First-principles data

* dissociation of adsorbed SiICH₂CHCH₂ into adsorbed SiCH₂CHCH₂ and an adsorbed I atom on Si-terminated IrSi(011) (axes b < a < c): RPBE//rev-vdW-DF2 (remark: not checked against measurements) ΔrE for separately adsorbed species -0.35 eV
* decomposition of adsorbed SiCl₃N(C(CH₃)(NCH₃))(CH₃) to adsorbed SiCl₂N(C(CH₃)(NCH₃))(CH₃) and an adsorbed chlorine atom on Si-terminated MnP-type RhSi(011) (lattice parameters b < a < c): RPBE//rev-vdW-DF2 (remark: not checked against measurements; a lower, chelated state may have been missed) ΔrE for separately adsorbed species -1.49 eV
* a-Al₂O₃ slab with 7.2 surface OH per nm², reaction O-H* + Mo(NtBu)2(NMe2)2 → O-Mo(NtBu)2(NMe2)* + HNMe2 (Mo(NtBu)2(NMe2)2 = bis(tert-butylimido)bis(dimethylamido)molybdenum) at a full inhibitor layer of bis(dimethylamino)dimethylsilane (bound by SiMe2(NMe2)2 + H* → SiC4H12N* + C2H7N; 1.8 per nm²), 1.11 nm² surface unit cell: rev-vdW-DF2//r²SCAN+rVV10 (remark: not checked against measurements; one patch of a glass that a learned potential made; the slab has a lower form) reaction energy from the separated reactants to the adsorbed products 0.29 eV
* OH-covered Cu₂O(100) (5.6 bridging OH per nm²), a model for native Cu oxide, reaction HfCp(NMe2)3 → Hf(C5H5)(NMe2)2* + NMe2* (with further changes of bonds; HfCp(NMe2)3 = (cyclopentadienyl)tris(dimethylamido)hafnium), 1.43 nm² surface unit cell: HSE06-D3(BJ)//r²SCAN+rVV10 (remark: not checked against measurements; other bonds change too) reaction energy from the separated reactants to the adsorbed products -2.09 eV
* AlHF₂* → AlF₂* + H* on the Al-terminated RuAl(100) surface: optB88-vdW//rev-vdW-DF2 (remark: this method puts whole depositions too far uphill) ΔrE for separately adsorbed species 0.65 eV
* amorphous Si₄₀O₇₀ (SiOₓ, x = 1.75), reaction Si-O + H2O → Si-OH + H-O of one molecule with one Si-O bond, representative scissile bond of 1.62 Å, attacked Si center 4-fold coordinated by O, departing O 2-fold by Si with a bond angle of 127°: r²SCAN on r²SCAN+rVV10 geometries (remark: the same calculation in r2SCAN+rVV10 missed its lab check on reaction energies; the glass is a bond-switching model) reaction energy relative to the gas-phase molecule and the pristine glass (negative = exothermic) 0.74 eV
* the reaction 2 NH2* → NH3* + NH* on Mo/N-terminated β-Mo2N(001): rev-vdW-DF2 (remark: not checked against measurements; the program warned about an electronic state) ΔrE for separately adsorbed species -0.03 eV
* reaction TiCpCl3* → TiCpCl2* + Cl* on Si-terminated TiSi(210) (axes b < c < a): rev-vdW-DF2 (remark: this method puts whole depositions too far uphill) ΔrE for separately adsorbed species -0.51 eV
* the reaction CHCHCHCHCCH* → CHCHCHCCH* + CH* on Al-terminated θ-CuAl2(001): optB88-vdW//rev-vdW-DF2 (remark: not checked against measurements) ΔrE for separately adsorbed species -0.07 eV
* surface reaction SiCl₃CH₃_ads → CH₃_ads + SiCl₃_ads on TaSi₂(101̄2), Si termination: r²SCAN+rVV10//rev-vdW-DF2 (remark: not checked against measurements) ΔrE for separately adsorbed species -0.51 eV
* reaction Ni(tmeda)Cl2* → Ni(CH3N(CH3)CH2CHN(CH3)CH3)Cl2* + H* on Al/Ni-terminated NiAl(110), tmeda: tetramethylethylenediamine: RPBE//rev-vdW-DF2 (remark: this method puts whole depositions too far uphill; may be bound too weakly, as this method favours another spin) ΔrE for separately adsorbed species 0.24 eV
* (0001) surface of GaN, hydrogen-terminated away from the reaction site, reaction NH2* + H* → NH* + H2(g) (elimination from an adsorbed fragment; the group's H leaves with the other site's H) at two neighbouring top atoms (Ga-NH2 and Ga-H), H coverage of 3/4 monolayer, surface supercell of 1.05 nm²: rev-vdW-DF2//r²SCAN+rVV10 (remark: not checked against measurements; the surface rearranged as it relaxed) energy change of reaction, final state = separated products 1.27 eV, ΔE_rxn (adsorbed products, before desorption) 1.12 eV, energy required to desorb the gaseous product 0.16 eV
* otherwise H-covered Si(001)-2×1, reaction SiH2(g) → SiH2* (addition to dangling bonds; the Si atom bridges the two sites) at the two atoms of one dimer (bare Ge and bare Ge), 2.36 nm² cell: r²SCAN+rVV10 (remark: not checked against measurements; a structure isn't fully relaxed) reaction energy ΔE, separated reactants → product, at the most favorable site found -3.47 eV
* (111) surface of silicon with every outermost atom terminated by a single hydrogen atom, etch step (*Si)SiH3 + H(g) → *Si• + SiH4(g) (H• breaking the last Si-Si back bond), 1.15 nm² supercell: rev-vdW-DF2//r²SCAN+rVV10 (remark: not checked against measurements) E_rxn (non-interacting products minus non-interacting reactants) -1.01 eV, adsorbed product complex energy with respect to the isolated reactants -1.24 eV, E_des of the gaseous product 0.22 eV
* bond scission of adsorbed AlHCl₂ that gives AlCl₂* and H* on rhodium (111): rev-vdW-DF2 (remark: this method puts whole depositions too far uphill) ΔrE for separately adsorbed species -0.04 eV
* bond scission of adsorbed SiI₂(CH₃)₂ that gives SiI(CH₃)₂* and I* on copper (111): optB88-vdW//rev-vdW-DF2 (remark: not checked against measurements; an adsorbate has partly split) ΔrE for separately adsorbed species -1.16 eV